Simulation summary

[MACE-MPA-0 (machine-learned potential)] Ag2Ga2SeTe3 (C2): lowest optical-branch frequency at the BZ center (negative for an imaginary mode) = 31.26 cm⁻¹
[GGA-PBEsol] Ir-Pt-Ni compound IrPt2Ni (Pmmm): lowest optical-branch frequency at the BZ center (negative for an imaginary mode) = 93.44 cm⁻¹
[r²SCAN] rock-salt CdS (Fm-3m), (110)-plane biaxial strain: -0.5%: lowest optical-branch frequency at the BZ center (negative for an imaginary mode) = 138.1 cm⁻¹
[GGA-PBEsol] Zr4In2BO (P-3m1): lowest optical-branch frequency at the BZ center (negative for an imaginary mode) = 60.65 cm⁻¹, ρ_ab (phonon-limited, 300 K) = 36.69 μΩ cm, 300 K lattice-scattering resistivity along c = 112.4 μΩ cm, λ = 0.498, electron mean free path λ (300 K) = 5.186 nm
[GGA-PBEsol] Cs2KI3 (cesium potassium iodide) (P-3m1): lowest optical-branch frequency at the BZ center (negative for an imaginary mode) = 33.93 cm⁻¹, one-third of the trace of the high-frequency dielectric tensor = 2.914, polarization-averaged long-wavelength refractive index = 1.707, n_e − n_o = 0.009
[MACE-MPA-0 (machine-learned potential)] Li2TaBiO6 (lithium tantalum bismuth oxide) (R3): lowest optical-branch frequency at the BZ center (negative for an imaginary mode) = 131.0 cm⁻¹
[GGA-PBEsol] GaAl2As2Sb (Imm2): lowest optical-branch frequency at the BZ center (negative for an imaginary mode) = 66.06 cm⁻¹
[rVV10] TiV2S3Se3 (P3m1): lowest optical-branch frequency at the BZ center (negative for an imaginary mode) = 27.47 cm⁻¹
[GGA-PBEsol] YSi (yttrium silicide) (Cmcm), constrained to the LuSi lattice: lowest optical-branch frequency at the BZ center (negative for an imaginary mode) = 168.8 cm⁻¹
[HSE] CaIr3B (Pm-3m): lowest optical-branch frequency at the BZ center (negative for an imaginary mode) = 81.03 cm⁻¹
[r²SCAN] Na2CdGeSe4 (I-42m): lowest optical-branch frequency at the BZ center (negative for an imaginary mode) = 51.58 cm⁻¹, one-third of the trace of the high-frequency dielectric tensor = 5.873, polarization-averaged long-wavelength refractive index = 2.424
[GGA-PBEsol] Al4N3Sb (Pm): lowest optical-branch frequency at the BZ center (negative for an imaginary mode) = 89.76 cm⁻¹